First-principles data

Calculations on the reaction Rh(hfac)(CO)2* → Rh(hfac)(CO)* + CO* on Rh(211) precovered with 5.6 NH per nm² (1.78 nm² cell, hfac: hexafluoroacetylacetonate) with harmonic transition-state theory on optB88-vdW//rev-vdW-DF2 (remark: the same calculation in rev-vdW-DF2 missed its lab check on clean surfaces' barriers; may be too fast, as any rise to the separated fragments isn't counted) yield a log10 of the forward rate constant in s⁻¹ at 200 °C of 13.0, a log10 of the forward rate constant in s⁻¹ at 300 °C of 13.1, a log10 of the forward rate constant in s⁻¹ at 400 °C of 13.1 and a log10 of the reactive uptake coefficient at 300 °C, excluding site blocking by the layer of 0.0.
Calculations on the elementary step *CHCHCHCHCCHCH → *CHCHCCHCHCHC + *H on the Ni/Si-terminated (010) facet of NiSi in the cell setting with b < a < c with harmonic transition-state theory on r²SCAN+rVV10//rev-vdW-DF2 (remark: the same calculation in rev-vdW-DF2 missed its lab check on barriers) yield a log10 of the forward rate constant in s⁻¹ at 200 °C of 1.7, a log10 of the forward rate constant in s⁻¹ at 300 °C of 3.7 and a log10 of the forward rate constant in s⁻¹ at 400 °C of 5.1.